Computed values

Q: What does PBEsol on r²SCAN geometries give for the model's only Al atom bonded to three O and one Mo in the amorphous Al2O3 in a stack of Al2O3 (amorphous) between the (110) faces of two molybdenum electrodes (remark: atoms' shifts narrowly missed their lab check; one small model of the interface; the stack has a lower, rebuilt form; the shift's zero is unsure by a few tenths of an eV; the frozen core made Al's shifts 12% off in test molecules)?
A: The initial-state Al 2p binding-energy shift (relative to the mean line 3 to 5.5 Å from the metal in the amorphous Al2O3) is -0.09 eV.